Simulation summary

DFT-PBE run on Sc-Ti-Co compound Sc₂TiCo₂ in I4/mmm finished: net spin moment = 0.00 Bohr magnetons per atom
r2SCANh run on Ag₂InBSe₄ in I-4 finished: net spin moment = 0.00 Bohr magnetons per atom
DFT (r2SCAN) run on titanium iron nickel silicide (Ti₂Fe₂NiSi) in Ama2 finished: net spin moment = 0.40 Bohr magnetons per atom
r2SCANh run on AcO(NO₃) in Pmmn finished: net spin moment = 0.00 Bohr magnetons per atom
r2SCAN+U run on Cs₃Fe₃O₂Cl₈ in Imm2 finished: net spin moment = 0.00 Bohr magnetons per atom
DFT (r2SCAN) run on tantalum vanadium boride (Ta₃V₂B₂) in Cmmm finished: net spin moment = 0.00 Bohr magnetons per atom
optB86b-vdW run on lead dioxide (PbO₂) in P4₂/nmc finished: net spin moment = 0.00 Bohr magnetons per atom
DFT-PBE run on zirconium chromium hydride (ZrCr₂H) in C2/m finished: net spin moment = 0.00 Bohr magnetons per atom
DFT (r2SCAN) run on NiGa in P213 finished: net spin moment = 0.00 Bohr magnetons per atom
hybrid DFT (HSE06) run on TiNF in Pmmn finished: net spin moment = 0.00 Bohr magnetons per atom
DFT (r2SCAN) run on lithium nickel hydride (LiNi₂H₃) in Immm finished: net spin moment = 0.00 Bohr magnetons per atom
DFT (r2SCAN) run on iron nickel nitride (Fe₇NiN₂) in Fm-3m finished: net spin moment = 1.95 Bohr magnetons per atom